First-principles data

formula	space group	functional	formation energy [eV atom⁻¹]
BaSrZn4O6	C2/m	r²SCAN	-2.03
SrGe2Br5Cl	Cm	rVV10	-1.40